Calculated properties

Q: What does r2SCAN+U give for tetragonal Tl4NpO5 (space group I4/m)?
A: The sizes of spin moments (with spin-orbit coupling, Np) is 0.96 μB.